{"compound": "Mg4Ag5Zn", "system": "(110)-oriented film, roughly 9 Å in thickness, outermost Mg sites occupied by Al", "method": "HSE12s", "density of states within about 0.2 eV of the Fermi level [states/eV per atom]": 0.300}
{"compound": "Sn6Ge5Si", "space_group": "P3m1", "method": "DFT (LDA)", "density of states within about 0.4 eV of the Fermi level [states/eV per atom]": 0.180}
{"compound": "Hf4S4Te3Se", "system": "sheet", "method": "DFT (r2SCAN)", "mean distance to the nearest neighbour [Å]": 2.629, "height between the outermost atoms [Å]": 3.679, "lattice constant a [Å]": 7.591, "lattice constant b [Å]": 13.07, "mean distance from Te to its 3 nearest neighbours [Å]": 2.899, "mean distance from Se to its 3 nearest neighbours [Å]": 2.683}
{"compound": "Sc2PAs", "space_group": "R-3m", "method": "hybrid DFT (HSE06)", "density of states within about 0.4 eV of the Fermi level [states/eV per atom]": 0.090}
{"compound": "Hf2Zr2C3", "space_group": "P-1", "method": "DFT (r2SCAN)", "lattice constant a [Å]": 3.314, "lattice constant b [Å]": 5.702, "lattice constant c [Å]": 5.734}
{"compound": "MoNi9Al2", "space_group": "P4/mmm", "system": "Ni-site Mn (site 4 of 4), Mn doping level: 11.1%", "method": "HSE03", "density of states within about 0.4 eV of the Fermi level [states/eV per atom]": 0.368, "spin polarisation near the Fermi level [%]": -24.74, "net spin moment of the cell [μB]": 2.345, "largest spin moment on one atom [μB]": 3.533}
{"compound": "H3CdSI3", "space_group": "P1", "system": "2D sheet, layer count 1", "method": "GAM", "hole mass (harmonic mean over directions) [m_e]": 1.228}
{"compound": "Ti3WGeSi7", "space_group": "P2", "system": "neutral vacancy on the Ti sublattice (next to 10 Si, 2 Ti and 2 W), vs. pure elements, 36 atoms/cell", "method": "DFT-PBEsol", "formation energy [eV]": 3.8}